{"formula": "monoclinic Hf0.25Zr0.75O2, space group P21/c, doped with aluminum (12.5% of cation sites) and containing 3.12% compensating oxygen vacancies", "case": "zero external stress, random alloy modelled by one Zr21Hf7Al4O62 SQS", "xc": "r²SCAN+rVV10", "remark": "not checked against measurements", "B_VRH [GPa]": 164, "G_VRH [GPa]": 90}
{"formula": "tetragonal (P42/nmc) Hf0.5Zr0.5O2 with Ge on 6.25% of the cation sites and Ce on 6.25% of the cation sites", "case": "stress-free, one quasi-random Hf14Zr14Ge2Ce2O64 cell", "xc": "r²SCAN+rVV10", "remark": "not checked against measurements", "B_VRH [GPa]": 225, "G_VRH [GPa]": 59}
{"formula": "Y,F-codoped polar orthorhombic Hf0.5Zr0.5O2 (Pca2₁) with Y on 3.12% of cation sites and F on 1.56% of anion sites", "case": "zero external stress, random alloy modelled by one Zr16Hf15YO63F SQS", "xc": "LDA", "remark": "not checked against measurements", "B_VRH [GPa]": 229, "G_VRH [GPa]": 113}
{"formula": "polar orthorhombic (Pca21) ZrO2 with Y on 6.25% of the cation sites and Cl on 3.12% of the anion sites", "case": "stress-free, one quasi-random Zr30Y2O62Cl2 cell", "xc": "LDA", "remark": "not checked against measurements", "B_VRH [GPa]": 205, "G_VRH [GPa]": 101}